Computed values

Sr3Mg4Sn4 (Immm, no. 71) / DFT (r2SCAN) / nearest neighbours (Mg–Sn): 2.92 Å / nearest neighbours (Sr–Sn): 3.46 Å
Ag3SbF8 (C222) / r2SCAN+rVV10 / nearest neighbours (Sb–F): 1.88 Å / nearest neighbours (Ag–F): 2.10 Å
C12H9ClN2O2Ru (P-1, no. 2) / r2SCAN+rVV10 / nearest neighbours (H–C): 1.08 Å / nearest neighbours (C–O): 1.15 Å / nearest neighbours (N–C): 1.34 Å / nearest neighbours (H–Ru): 1.59 Å / nearest neighbours (Ru–Cl): 2.54 Å
SrMgIn2 (Pnma, no. 62) / DFT (r2SCAN) / nearest neighbours (Mg–In): 2.99 Å / nearest neighbours (In–In): 3.02 Å / nearest neighbours (Sr–In): 3.34 Å
Nb4ZnGa (P4/mcc) / DFT (r2SCAN) / nearest neighbours (Ga–Ga): 2.58 Å / nearest neighbours (Zn–Zn): 2.58 Å / nearest neighbours (Nb–Zn): 2.69 Å
C15H17N3 (P-1, no. 2) / r2SCAN+rVV10 / nearest neighbours (H–N): 1.02 Å / nearest neighbours (C–H): 1.08 Å / nearest neighbours (C–N): 1.30 Å / nearest neighbours (C–C): 1.39 Å / nearest neighbours (N–N): 1.43 Å
Ce2PaO4Se (P4/mmm, no. 123) / r2SCAN+U / nearest neighbours (Ce–O): 2.34 Å / nearest neighbours (Pa–O): 2.39 Å / nearest neighbours (Ce–Se): 3.37 Å
LaScNi2 (Amm2) / DFT (r2SCAN) / nearest neighbours (Ni–Ni): 2.59 Å / nearest neighbours (Sc–Ni): 2.64 Å / nearest neighbours (La–Ni): 2.74 Å
LiSnI3 (Cmc2_1, no. 36) / r2SCAN+rVV10 / nearest neighbours (Li–I): 2.74 Å / nearest neighbours (Sn–I): 2.99 Å
Zr4PtCu (P4/mmm, no. 123) / DFT (r2SCAN) / nearest neighbours (Zr–Cu): 2.88 Å / nearest neighbours (Zr–Pt): 2.88 Å
Ca4Cu2Ga3 (C2/m, no. 12) / DFT (r2SCAN) / nearest neighbours (Cu–Ga): 2.51 Å / nearest neighbours (Ca–Cu): 2.89 Å
SrNiIrSn2 (I-4m2, no. 119) / DFT (r2SCAN) / nearest neighbours (Ir–Sn): 2.58 Å / nearest neighbours (Ni–Sn): 2.58 Å / nearest neighbours (Sr–Sn): 3.47 Å
Y2Ni4RhSi3 (P-4m2, no. 115) / DFT (r2SCAN) / nearest neighbours (Ni–Si): 2.27 Å / nearest neighbours (Ni–Rh): 2.41 Å / nearest neighbours (Y–Ni): 2.95 Å
PmCu3S3 (R-3, no. 148) / DFT (r2SCAN) / nearest neighbours (Cu–S): 2.32 Å / nearest neighbours (Pm–S): 2.82 Å
C7H5NO5Sr (P-1, no. 2) / r2SCAN+rVV10 / nearest neighbours (O–H): 0.97 Å / nearest neighbours (C–H): 1.08 Å / nearest neighbours (C–O): 1.25 Å / nearest neighbours (C–N): 1.33 Å / nearest neighbours (C–C): 1.38 Å / nearest neighbours (Sr–O): 2.47 Å
Nb2Rh2Pd (C2/m, no. 12) / DFT (r2SCAN) / nearest neighbours (Nb–Rh): 2.67 Å / nearest neighbours (Nb–Pd): 2.74 Å